Simulation summary

Within optB86b-vdW, tetragonal Ti2Rh2BiAs (#115) is found to have a cell volume per atom of 18.5 Å^3/atom.

Within HSE06+BSE, AgAlS2 (P3m1) is found to have a refractive index at λ = 589 nm from the Bethe–Salpeter equation of 2.979. When AgAlS2 (chalcopyrite, I-42d) is measured, the refractive index is 2.3.

Within LDA, hexagonal V4GaSnC2 (#187) is found to have an E_f of -0.50 eV atom⁻¹.

ZrPt5 (Cmmm) was studied in GGA-PBEsol, where its N(E) within ~0.2 eV of EF equals 0.740 states/eV per atom, its VRH shear modulus G equals 93.94 GPa, its modulus of elasticity (Hill average) equals 251.0 GPa, its Poisson's ratio (Voigt–Reuss–Hill average) equals 0.336, its vL (polycrystal) equals 4.497 km s⁻¹ and its vt (polycrystal) equals 2.234 km s⁻¹.